First-principles data

Task: estimate the DFT (r2SCAN) result for NaI (Fm-3m) (-4.5% uniaxial strain along [111]).
Answer: direction-averaged hole mass m<sub>h</sub> (harmonic mean) 0.782 m0, E<sub>strain</sub> 4.616 meV/atom and σ<sub>uniaxial</sub> (tensile > 0) -0.910 GPa

Q: What does PBE+D3(BJ) give for ScInSiS (P3m1) (remark: doubtful)?
A: The density of states N(E) averaged over approximately E<sub>F</sub> ± 0.2 eV is 0.181 states/eV per atom.

Task: estimate the MACE-MPA-0 (machine-learned potential) result for S4 Sn1 Zr1 (P-4m2).
Answer: mean atomic volume 22.2 Å^3/atom

Task: estimate the rSCAN result for Al1 Co2 Ni1 (I4/mmm).
Answer: density of states N(E) averaged over approximately E<sub>F</sub> ± 0.2 eV 0.927 states/eV per atom, average v<sub>F</sub> 2.688 10⁵ m/s, spin polarisation in the vicinity of the Fermi level -67.49 % and largest single-site spin moment (m<sub>max</sub>) 1.669 μB

Task: estimate the DFT (PBE) result for PbSi4C5 (R3m).
Answer: direction-averaged hole mass m<sub>h</sub> (harmonic mean) 0.615 m0

Task: estimate the DFT (PBE) result for Ni3 Si8 V1 (Cmmm).
Answer: mean atomic volume 13.9 Å^3/atom

Q: What does DFT (PBE) give for Ca1 Mn2 Sb2 (P-3m1) (remark: doubtful: the gap is so narrow that the bands may be crossed or inverted)?
A: The computed min. direct gap is 0.753 eV.

Task: estimate the DFT (PBEsol) result for B3 N2 P1 (Cm) (-1.2% strain applied along the [010] axis).
Answer: lattice parameter a 10.19 Å, b-axis length 2.728 Å, length of lattice vector c 6.773 Å, calculated density 3.356 g cm⁻³, average nearest-neighbor distance 1.634 Å and d<sub>min</sub>(B–first shell) 1.546 Å